1. substitutional Zn at the In site with added H near the interface between amorphous Al₂O₃ and bixbyite In₂O₃(001), distance to interface 1: 3.9 Å, bixbyite In₂O₃ side: TASK (remark: one site in one model; one charge is only metastable; involves a charge at which the stack's own anions bond to each other; its depth differs with its charge; the same calculation in HSE06 missed its lab check) EV-referenced ε(+2/0) of bixbyite In₂O₃ -0.42 eV